Computed values

NaBa2RuO6, (110)-oriented film, approximately 12 Å thick, with N on the outermost O sites; DFT-HSE06; largest spin moment on one atom 0.576 μB